rev-vdW-DF2 gives an ordered monolayer of the alkyne C6H10 (R-C≡CH → RCC* + ½ H2, R = butyl) on clean RuAl(110) surface (3.99 molecules/nm², 1 per cell) (remark: this kind of calculation missed its lab check; r2SCAN+rVV10's magnetism here may be an artefact) a z_max(molecules) − z_max(uncoated surface), excluding H atoms of 5.6 Å.

rev-vdW-DF2 predicts that an ordered monolayer of the phosphonic acid C8H19O3P (R-PO(OH)2 → RPO3H* + ½ H2, R = octyl) on bare Pd(111) (4.36 molecules per nm², 2 per cell) (remark: this kind of calculation missed its lab check; r2SCAN+rVV10's magnetism here may be an artefact) has a z_max(molecules) − z_max(uncoated surface), excluding H atoms of 11.3 Å.

rev-vdW-DF2 predicts that an ordered monolayer of the thiol C4H10S (R-SH → RS* + ½ H2, R = butyl) on clean Ti(0001) (5.39 molecules/nm², 2 per cell) (remark: this kind of calculation missed its lab check; r2SCAN+rVV10's magnetism here may be an artefact; without spin, though the layer may be magnetic) has a z_max(molecules) − z_max(uncoated surface), excluding H atoms of 6.6 Å.

rev-vdW-DF2 gives an ordered monolayer of the thiol C11H24OS (R-SH → RS* + ½ H2, R = 11-hydroxyundecyl) on clean Au(111) (4.58 molecules/nm², 1 per cell) (remark: this kind of calculation missed its lab check; without the metal adatoms that real thiolates bind; without the herringbone reconstruction) a z_max(molecules) − z_max(uncoated surface), excluding H atoms of 13.4 Å.

rev-vdW-DF2 predicts that an ordered monolayer of the aminosilane C11H19NSi (O-H* + R-SiMe2(NMe2) → O-SiMe2R* + HNMe2, R = benzyl) on β-Si3N4(0001) with 6.0 OH and 6.0 NH per nm² (2 molecules per nm², 1 per cell) (remark: this kind of calculation missed its lab check) has a z_max(molecules) − z_max(uncoated surface), excluding H atoms of 5.5 Å.

rev-vdW-DF2 gives an ordered monolayer of the sulfonic acid C12H26O3S (R-SO3H → RSO3* + H*, R = dodecyl, H* on a surface anion) on clean RuO₂(110) surface (5.1 molecules/nm², 2 per cell) (remark: this kind of calculation missed its lab check; r2SCAN+rVV10's magnetism here may be an artefact; not every molecule is bonded to the surface; protons moved, so the layer isn't quite the equation's product; without spin, though the layer may be magnetic) a z_max(molecules) − z_max(uncoated surface), excluding H atoms of 16.5 Å.

rev-vdW-DF2 gives an ordered monolayer of the alkyne C12H5F17 (R-C≡CH → RCC* + ½ H2, R = 1H,1H,2H,2H-perfluorodecyl) on bare Cu(100) (2.63 molecules per nm², 1 per cell) (remark: this kind of calculation missed its lab check) a z_max(molecules) − z_max(uncoated surface), excluding H atoms of 11.2 Å.

rev-vdW-DF2 predicts that an ordered monolayer of the sulfonic acid C12H26O3S (R-SO3H → RSO3* + ½ H2, R = dodecyl) on bare Ir(111) (5.24 molecules per nm², 1 per cell) (remark: this kind of calculation missed its lab check) has a z_max(molecules) − z_max(uncoated surface), excluding H atoms of 16.8 Å.